We ran HISS+SOC on BaSrS2O8 [R-3] (remark: without LO-TO splitting) and found that its top optical phonon is 1241 cm⁻¹.